MACE-MPA-0 (machine-learned potential) run on rock-salt ytterbium monoarsenide (remark: without LO-TO splitting) finished: ω_max(Γ) = 151 cm-1
HSE06 run on intermetallic Sr4PdAg3 [R-3m] (remark: without LO-TO splitting) finished: ω_max(Γ) = 126 cm-1
PBEsol run on magnesium metaphosphate [C2/m] (remark: without LO-TO splitting) finished: ω_max(Γ) = 1245 cm-1
SevenNet-0 (machine-learned potential) run on intermetallic TaCr2Co5 [Cmmm] (remark: without LO-TO splitting) finished: ω_max(Γ) = 239 cm-1
SOGGA run on silver zinc indium selenide (AgZnInSe3) [Cm] (remark: without LO-TO splitting) finished: ω_max(Γ) = 231 cm-1
PBEsol run on Li1 N1 O1 Ti1 [Pmmn] (remark: without LO-TO splitting) finished: ω_max(Γ) = 638 cm-1
PET-OMat-S (machine-learned potential) run on intermetallic UNiSn2 [P4/nmm] (remark: not the ground state; without LO-TO splitting) finished: ω_max(Γ) = 176 cm-1
PET-OMat-S (machine-learned potential) run on intermetallic HfPd2In [P4/mmm], [100] axis strained uniaxially by -1.5% (remark: without LO-TO splitting) finished: ω_max(Γ) = 149 cm-1
PET-OMat-S (machine-learned potential) run on cesium rubidium nickel hydride (CsRbNiH4) [I-4m2] (remark: without LO-TO splitting) finished: ω_max(Γ) = 1773 cm-1
PET-OMat-S (machine-learned potential) run on Be4 Cd2 Se3 Te3 [P3m1] (remark: without LO-TO splitting) finished: ω_max(Γ) = 540 cm-1
MACE-MPA-0 (machine-learned potential) run on Ga2InB2As5 [Imm2] (remark: without LO-TO splitting) finished: ω_max(Γ) = 433 cm-1
PET-OMat-S (machine-learned potential) run on intermetallic Cr3Ti4 [I4/mmm] (remark: without LO-TO splitting) finished: ω_max(Γ) = 310 cm-1